Computed values

W4SeTe7 [No. 156], neutral tungsten vacancy (site 4 of 4), 36-site supercell
functional: rVV10
remark: doubtful
net spin moment of the cell: 0.133 μB
largest spin moment on one atom: 0.023 μB

Mg4Sn2SiGeN8 [No. 1]
functional: DFT-PBE
remark: doubtful: it includes the strain energy of another functional's geometry
energy of mixing from Mg2SnSiN4 and Mg2SnGeN4 in the Pc structure: 1.020 meV/atom